1. chalcopyrite Ga0.5Al0.5N(110) surface, GaAlN2-terminated, with GaAlN2 beneath, from the bulk band edges: hybrid DFT (HSE06) electron affinity χ 2.48 eV
2. hexagonal GeO2, (Hf_Ge + V_Ge) complex: DFT (r2SCAN) (remark: Hf_Ge–v_Ge(-4) may not be converged) metastable transition level ε(-3/-4) measured from the VBM 3.40 eV
3. alpha-quartz O2Si in P3_221, (F_O + H_i) complex: hybrid DFT (HSE06) (remark: the host may rearrange around F_O(0)) pairing energy (neutral defects, > 0 is attractive) 4.43 eV
4. AuSn3Sr3(20-1) surface in C2/m, Sr-terminated, with Sr2Sn beneath: DFT (r2SCAN) vertical relaxation of surface strontium (negative towards the centre of the slab) -0.07 Å
5. ordered Mg0.25Hg0.5Cd0.25Se(001) surface in I-42m, terminated by half a layer of Hg, with 2 Se beneath: r²SCAN+rVV10 direction-averaged surface stress (tensile positive) 0.2 N/m
6. wurtzite OZn in P6_3mc, (Na_Zn + S_O) complex: hybrid DFT (HSE06) M_tot (q = +3) 0 μB, M_tot (q = +1) 0 μB, M_tot (q = -1) 0 μB
7. CaO5Sn2(001) surface in P-1, terminated by half a layer of Sn, with O beneath, from the bulk band edges: hybrid DFT (HSE06) electron affinity χ 4.60 eV
8. AgInO8S2 in C2/m, point defect V_Ag, defect formation energy minimized over growth conditions: r²SCAN with HSE06 band edges (remark: further charges may be stable) formation energy in the 0 charge state with the Fermi level at the valence band maximum 0.75 eV, formation energy in the -1 charge state with the Fermi level at the valence band maximum 2.07 eV